Pd$_{5}$ZnSe [P4/mmm, No. 123], S$_{Se}$ center, 1 in 4
functional: HSE06
substitution energy E$_{sub}$: 0.1 eV

CsCl-type RhGa (110), 4.2 Å film
functional: WC
remark: doubtful: it includes the strain energy of another functional's geometry
surface energy γ: 1.8 J/m²

9R Li [R-3m], (0001) surface, 5.0 Å film
functional: vdW-DF
D(E) averaged from about 0.2 eV below to about 0.2 eV above E$_{F}$: 0.529 states/eV per atom

Y$_{3}$AuAl$_{3}$Ge$_{2}$ (10-10) [P-62m, No. 189], 6.0 Å film
functional: HSE06
D(E) averaged from about 0.2 eV below to about 0.2 eV above E$_{F}$: 0.139 states/eV per atom

Hf$_{3}$ZrC$_{2}$N$_{2}$ (010) [C2/m, No. 12], 6.5 Å film
functional: r2SCAN
calculated bandgap: 0.0 eV

BaMoO4 [I41/amd], P substituting for O, 1 in 32
functional: vdW-DF-cx
remark: doubtful
calculated widest band gap in the vicinity of the Fermi level: 1.680 eV
experimental value: undoped BaMoO4 (scheelite, I41/a): optical gap 4.47 eV (powder, ball-milled 30 min at 850 rpm, crystallite size 27 nm, UV-Vis absorption)

Ca2Rh6B [Fm-3m]
functional: PBEsol
ΔE$_{f}$: -0.3 eV per atom

Pd$_{3}$Ge$_{4}$ [R-3m, No. 166], Zn$_{Pd}$ center (next to 7 Ge and 1 Pd), 1 in 12
functional: PBEsol
substitution energy E$_{sub}$: 1.2 eV

Fe$_{2}$Pd$_{3}$Au (110) [P4/mmm, No. 123], 5.8 Å film
functional: HSE06
maximum spin magnetic moment on a single atom: 3.563 Bohr magnetons

CoNi3Al2 [P4mm]
functional: PBEsol
cell parameter a: 2.796 Å
lattice constant c: 8.585 Å

RuFeTe₄ [No. 10], neutral V_Te center (4-fold site), 24-site supercell
functional: HISS
calculated widest band gap in the vicinity of the Fermi level: 1.011 eV
calculated electronic gap between occupied and empty levels: 1.011 eV

MgTi$_{3}$O$_{6}$, (11-20) thin film, about 8 Å thick (on the ordered crystal's own axes), with N for the outermost O
functional: HISS
calculated bandgap: 2.5 eV

RuPt2Al4 [C2/m]
functional: r2SCAN
atomic volume: 15 Å^3/atom

Ti$_{2}$VMoC$_{4}$ (11-20) [R3m, No. 160], 7.5 Å film
functional: HSE06
remark: doubtful: it includes the strain energy of another functional's geometry
surface energy γ: 3.2 J/m²

Sc$_{4}$InN$_{3}$ [P6$_{3}$/mmc, No. 194], Ta$_{Sc}$ center (3-fold site), 1 in 24
functional: vdW-DF2
D(E) averaged from about 0.4 eV below to about 0.4 eV above E$_{F}$: 0.276 states/eV per atom

U$_{3}$Ru$_{2}$NiAl$_{3}$ [P31m, No. 157]
functional: PBEsol
cell parameter a: 6.762 Å
lattice constant c: 3.941 Å